Computed values

* Mg13Al14 [Im-3m]: r²SCAN Re ε_r at 633 nm wavelength -42, imaginary part of the relative permittivity at 633 nm 17
* AsCoRh [P4/nmm]: r²SCAN compression modulus 201 GPa
* IrTiV2 [Ama2]: r²SCAN EFG V_zz (Ti) 4.04 ×10²¹ V/m², EFG asymmetry (Ti) 0.07, Ti quadrupolar coupling constant C_Q (absolute value) 24.2 MHz, highest ν_NQR(Ti) 5.17 MHz
* As2K2V [Ibam]: r2SCAN+rVV10 shifted to the HSE06 gap long-wavelength refractive index 3.19, high-frequency dielectric constant 10.2, refractive index at a wavelength of 589 nm 2.89, double refraction at long wavelengths 2.086, birefringence at 589 nm 0.934, direct absorption onset at α = 1 μm⁻¹ 0.87 eV
* AgHf4Te8 [F-43m]: r2SCAN+rVV10 imaginary part of the dielectric constant due to interband transitions at 3 eV 5.6, imaginary part of the dielectric constant due to interband transitions at 5 eV 9.0
* BaAl2Si2O8 [P21/c]: r²SCAN ratio of bulk modulus to shear modulus 1.90, longitudinal sound velocity 6.12 km s⁻¹, v_t 3.40 km s⁻¹, Debye sound velocity v_D 3.79 km s⁻¹, Debye temperature 464 K, amorphous limit of the lattice thermal conductivity 1.2 W m-1 K-1
* BiLaPd2Sb [P4/nmm]: r²SCAN lanthanum 5d occupation number per atom 2.0, occupied La 5d band center relative to the Fermi level -2.30 eV, lanthanum 4f occupation number per atom 0.2, occupied La 4f band center relative to the Fermi level -1.70 eV, palladium 4d occupation number per atom 9.3, occupied Pd 4d band center relative to the Fermi level -3.26 eV
* B10Rh14Sr5 [Fmmm]: r²SCAN mean ε2 over 800–2500 nm (interband only, no Drude term) 32
* Au2GaPd5 [I4/mmm]: r²SCAN (remark: metallic, and in good metals electrons carry most of the heat) ratio of bulk modulus to shear modulus 4.65, longitudinal sound velocity 4.06 km s⁻¹, v_t 1.66 km s⁻¹, Debye sound velocity v_D 1.88 km s⁻¹, Debye temperature 225 K, amorphous limit of the lattice thermal conductivity 0.66 W m-1 K-1
* CoNi5S8 [F-43m]: r²SCAN net magnetization 0.033 T, spin polarisation at the Fermi level -52 %
* CaNi6Sb4 [P-6m2]: r²SCAN unscreened intraband plasma energy 3.70 eV, minimum principal-axis bare plasma energy ħω_p,min 3.43 eV, first (lowest) plasmon energy 16.36 eV, total solar absorptance of an opaque surface 45 %, T_vis of a 10 nm film 33 %, hyperbolic bandwidth 0.00 eV
* Cs3Pb2Br7 [I4/mmm]: r2SCAN+rVV10 normalized first moment of the occupied Br 4p projected density of states about the VBM -2.22 eV